Crystal & Space group & Method & Result \\
\hline
Pd6AgZn & P4/mmm & r2SCAN meta-GGA & imaginary dielectric function ε$_{2}$ (interband only) at 3 eV 8.5; imaginary dielectric function ε$_{2}$ (interband only) at 5 eV 5.1 \\
EuZn2Si2 & I4/mmm & r2SCAN meta-GGA & imaginary dielectric function ε$_{2}$ (interband only) at 0.5 eV 30; imaginary dielectric function ε$_{2}$ (interband only) at 0.75 eV 21; imaginary dielectric function ε$_{2}$ (interband only) at 1 eV 25; imaginary dielectric function ε$_{2}$ (interband only) at 1.25 eV 19; imaginary dielectric function ε$_{2}$ (interband only) at 1.5 eV 16; imaginary dielectric function ε$_{2}$ (interband only) at 2 eV 23 \\
NbV3Ga2C2 & P3m1 & r2SCAN meta-GGA & imaginary dielectric function ε$_{2}$ (interband only) at 0.5 eV 32; imaginary dielectric function ε$_{2}$ (interband only) at 0.75 eV 32; imaginary dielectric function ε$_{2}$ (interband only) at 1 eV 30; imaginary dielectric function ε$_{2}$ (interband only) at 1.25 eV 21; imaginary dielectric function ε$_{2}$ (interband only) at 1.5 eV 18; imaginary dielectric function ε$_{2}$ (interband only) at 2 eV 20 \\
tetragonal SnAs & I4mm, No. 107 & r²SCAN+rVV10 & imaginary dielectric function ε$_{2}$ (interband only) at 0.5 eV 0.00; imaginary dielectric function ε$_{2}$ (interband only) at 0.75 eV 0.00; imaginary dielectric function ε$_{2}$ (interband only) at 1 eV 0.08; imaginary dielectric function ε$_{2}$ (interband only) at 1.25 eV 2.0; imaginary dielectric function ε$_{2}$ (interband only) at 1.5 eV 7.8; imaginary dielectric function ε$_{2}$ (interband only) at 2 eV 30 \\
orthorhombic Ba$_{3}$ZnAl$_{4}$ & Pmmn, No. 59 & r2SCAN meta-GGA & imaginary dielectric function ε$_{2}$ (interband only) at 0.5 eV 17; imaginary dielectric function ε$_{2}$ (interband only) at 0.75 eV 15; imaginary dielectric function ε$_{2}$ (interband only) at 1 eV 23; imaginary dielectric function ε$_{2}$ (interband only) at 1.25 eV 24; imaginary dielectric function ε$_{2}$ (interband only) at 1.5 eV 22; imaginary dielectric function ε$_{2}$ (interband only) at 2 eV 19 \\
tetragonal Nb$_{2}$MoPd & P4/mmm, No. 123 & r2SCAN meta-GGA & imaginary dielectric function ε$_{2}$ (interband only) at 0.5 eV 67; imaginary dielectric function ε$_{2}$ (interband only) at 0.75 eV 55; imaginary dielectric function ε$_{2}$ (interband only) at 1 eV 37; imaginary dielectric function ε$_{2}$ (interband only) at 1.25 eV 27; imaginary dielectric function ε$_{2}$ (interband only) at 1.5 eV 26; imaginary dielectric function ε$_{2}$ (interband only) at 2 eV 33 \\
tetragonal TiRh$_{4}$Zn$_{3}$ & P4/mmm, No. 123 & r2SCAN meta-GGA & imaginary dielectric function ε$_{2}$ (interband only) at 0.5 eV 29; imaginary dielectric function ε$_{2}$ (interband only) at 0.75 eV 38; imaginary dielectric function ε$_{2}$ (interband only) at 1 eV 25; imaginary dielectric function ε$_{2}$ (interband only) at 1.25 eV 23; imaginary dielectric function ε$_{2}$ (interband only) at 1.5 eV 22; imaginary dielectric function ε$_{2}$ (interband only) at 2 eV 24 \\
tetragonal Sr$_{2}$Ca$_{2}$Mg & I4/mmm, No. 139 & r2SCAN meta-GGA & imaginary dielectric function ε$_{2}$ (interband only) at 3 eV 3.9; imaginary dielectric function ε$_{2}$ (interband only) at 5 eV 1.9 \\
orthorhombic CuAl & Pnma, No. 62 & r2SCAN meta-GGA & imaginary dielectric function ε$_{2}$ (interband only) at 0.5 eV 44; imaginary dielectric function ε$_{2}$ (interband only) at 0.75 eV 29; imaginary dielectric function ε$_{2}$ (interband only) at 1 eV 29; imaginary dielectric function ε$_{2}$ (interband only) at 1.25 eV 29; imaginary dielectric function ε$_{2}$ (interband only) at 1.5 eV 25; imaginary dielectric function ε$_{2}$ (interband only) at 2 eV 27 \\
hexagonal PdPtSn & P6$_{3}$/mmc, No. 194 & r2SCAN meta-GGA & imaginary dielectric function ε$_{2}$ (interband only) at 3 eV 11; imaginary dielectric function ε$_{2}$ (interband only) at 5 eV 8.4 \\
rhombohedral Y$_{3}$Rh$_{7}$Zn$_{2}$ & R$\bar{3}$m, No. 166 & r2SCAN meta-GGA & imaginary dielectric function ε$_{2}$ (interband only) at 0.5 eV 110; imaginary dielectric function ε$_{2}$ (interband only) at 0.75 eV 68; imaginary dielectric function ε$_{2}$ (interband only) at 1 eV 57; imaginary dielectric function ε$_{2}$ (interband only) at 1.25 eV 54; imaginary dielectric function ε$_{2}$ (interband only) at 1.5 eV 42; imaginary dielectric function ε$_{2}$ (interband only) at 2 eV 26 \\
RuCuGa2 & Cmme & r2SCAN meta-GGA & imaginary dielectric function ε$_{2}$ (interband only) at 0.5 eV 30; imaginary dielectric function ε$_{2}$ (interband only) at 0.75 eV 41; imaginary dielectric function ε$_{2}$ (interband only) at 1 eV 32; imaginary dielectric function ε$_{2}$ (interband only) at 1.25 eV 14; imaginary dielectric function ε$_{2}$ (interband only) at 1.5 eV 12; imaginary dielectric function ε$_{2}$ (interband only) at 2 eV 15 \\